At the DFT (r2SCAN) level, MgFe$_{22}$B$_6$ [Fm-3m] shows an atomic volume of 11 Å^3/atom.

At the r²SCAN+U+rVV10 level, NaHg$_2$MnCl$_8$ [P-1] shows an atomic volume of 24 Å^3/atom.

According to DFT (r2SCAN), Ti5Mn4Al [P4/mmm] has an atomic volume of 14 Å^3/atom.

According to DFT (r2SCAN), Sr$_8$CuAu$_2$ [C2/m] has an atomic volume of 43 Å^3/atom.